Calculated properties

GGA-PBEsol predicts that Nb4VN5 [Amm2] has a bulk modulus of 336 GPa. PET-OMat-S (machine-learned potential) predicts that LaRu2GeSi [I4mm] has a bulk modulus of 120 GPa. GGA-PBEsol gives A15 Mo3Ge a bulk modulus of 259 GPa. GGA-PBEsol gives pyrite-type ruthenium disulfide [Pa-3] (P = 6 GPa) a bulk modulus of 226 GPa. GGA-PBEsol predicts that LaYSc2Au4In4 [C2/m] has a bulk modulus of 83 GPa. SevenNet-0+D3(BJ) (machine-learned potential) predicts that MgCd3S2Se2 [Pm] has a bulk modulus of 51 GPa. PET-OMAD-S (machine-learned potential) gives L12 YTl3 a bulk modulus of 54 GPa. GGA-PBEsol predicts that copper niobate [P-1] (remark: not the ground state) has a bulk modulus of 106 GPa. GGA-PBEsol predicts that SrO [P63/mmc] has a bulk modulus of 76 GPa. In the lab, SrO (Fm-3m) shows a bulk modulus of 90.6 GPa (isothermal, powder XRD compression). PET-OMat-S (machine-learned potential) predicts that Hg2PbGeP4 [I-4] has a bulk modulus of 56 GPa. GGA-PBEsol predicts that AgCdI3 [C2/m] has a bulk modulus of 15 GPa. GGA-PBEsol predicts that Li2BaCaAs2 [P-3m1] has a bulk modulus of 43 GPa. HSE06+D3(BJ) gives InGeTe3 [P-31m] a bulk modulus of 35 GPa. PET-OMAD-S (machine-learned potential) predicts that Ir6Cu3MgZn2 [Cmm2] has a bulk modulus of 183 GPa. GGA-PBEsol predicts that Mg5TiSn2 [C222] has a bulk modulus of 55 GPa. GGA-PBEsol predicts that Mg4ZnO5 [I4/mmm] has a bulk modulus of 166 GPa.